DFT results

When a neutral H interstitial in V2NbMoTe8 [Pmm2] (24-atom cell) is calculated with PBEsol+DMFT, the maximum long-time d-shell magnetic moment in the paramagnetic phase is 0.823 Bohr magnetons and the maximum equal-time d-shell moment is 2.034 Bohr magnetons.
We ran PBEsol+DMFT on YTiO₃ [R3c] and found that its maximum long-time d-shell magnetic moment in the paramagnetic phase is 0.741 Bohr magnetons, its maximum equal-time d-shell moment is 1.348 Bohr magnetons and its QP mass enhancement is 2.770.